Calculated properties

N vacancy close to the Si(001)/Si3N4 interface, 0.5 Å into the Si from interface 2, at a site bonded to 3 Si by HSE (remark: one site in one model) => integrated spin density in charge state 0 1 Bohr magnetons, shortest Si···Si separation across the vacancy, charge state 0 2.40 Å, highest Hirshfeld atomic spin density, on Si, q = 0 0.25 Bohr magnetons
W_In-H complex near the amorphous Al2O3/bixbyite In2O3(001) interface, 6.6 Å into the bixbyite In2O3 from interface 1 by HSE (remark: one site in one model; the passivant doesn't stay bonded at the defect) => integrated spin density in charge state +2 2 Bohr magnetons, highest Hirshfeld atomic spin density, on W, q = +2 1.49 Bohr magnetons
interstitial Na atom in a-SiOₓ (x = 1.75), charge +1, mean over cells by r²SCAN (remark: the glass is a bond-switching model) => total magnetization at the diffusion saddle point 0 Bohr magnetons, shortest interatomic distance to Na at the migration transition state 2.30 Å, elastic strain energy of the glass network at the migration transition state 0.41 eV
an N dangling bond (backed by two Si) near the interface of Si2N2O on Si(001), 4.7 Å into the amorphous Si2N2O from interface 2 by HSE (remark: one site in one model) => integrated spin density in charge state -1 0.00 Bohr magnetons, nearest-neighbor distance of the N atom, to Si, charge state -1 1.618 Å, IAO atomic charge of N for the defect in charge state -1 -1.18 e